N12 predicts that the (100) surface plane of Ba6Mg5Ag in Cmmm (t_film = 9.0 Å) (remark: doubtful: it includes the strain energy of another functional's geometry) has a surface energy of 0.51 J/m^2.